{"formula": "Ca2LaAlN", "sg": "P4/mmm", "case": "on the lattice of Ca2LaInN", "xc": "r2SCAN meta-GGA", "density of states N(E) averaged over approximately EF ± 0.2 eV [states/eV per atom]": 0.890, "orientationally averaged unscreened plasma frequency [eV]": 2.955, "ħω_p,ab [eV]": 2.830, "c-axis Drude plasma frequency [eV]": 3.190, "(ρλ)_avg over directions [10⁻¹⁶ Ω m²]": 19.24, "ab-plane ρ × λ [10⁻¹⁶ Ω m²]": 23.74}